Simulation summary

r²SCAN+rVV10 run on unsupported 8-cation-layer (110) slab cleaved from ferroelectric o-HfO2 (Pca21), c-axis polarization, 3 HF added to each side of the slab, in-plane cell area 36 Å² (remark: not checked against measurements) finished: mean cation–fluorine bond length for 1-fold coordinated surface fluorine = 1.97 Å, average Bader charge q(F) at surface sites with 1 nearest-neighbour cation = -0.73 e, mean bond length of surface fluorine with 2 cation neighbours = 2.15 Å, mean net Bader charge of surface F coordinated to 2 metal atoms = -0.77 e, mean bond length of surface oxygen with 3 cation neighbours = 2.08 Å, mean net Bader charge of surface O coordinated to 3 metal atoms = -1.31 e